Task: estimate the HSE06@PBE result for cadmoselite (cadmium(II) selenide).
Answer: theoretical electronic band gap 1.37 eV
In experiments on CdSe (P63mc), the band gap is 1.7 eV (hexagonal).

Task: estimate the PBEsol result for Pb4SiGe3 in Pm.
Answer: theoretical electronic band gap 0.00 eV

Q: What does PBE give for Sr2ZnN2 in I4/mmm?
A: The theoretical electronic band gap is 0.84 eV.

Task: estimate the PBE0 result for MgZnO2 in R3m (-1.2% biaxial strain in the (0001) plane).
Answer: theoretical electronic band gap 4.11 eV
In the lab, Mg0.5Zn0.5O (alloy) shows a band gap of 4.5 eV (film).